DFT results

Compound	Space group	System	Method	Result
Ir2Bi2O7 pyrochlore	-	+1.5% biaxial strain in the (111) plane	LAK	R(589 nm) 12.81 %; refractive index n (λ = 589 nm) 2.098; absorption index k at 589 nm 0.167; refractive index n (λ = 193 nm) 1.612; absorption index k at 193 nm 1.628
In4AgHf5	P4/mmm	-	DFT (r2SCAN)	unit-cell edge length a 3.089 Å; c lattice constant 21.84 Å; D_calc 11.63 g/cm³; average nearest-neighbor distance 3.054 Å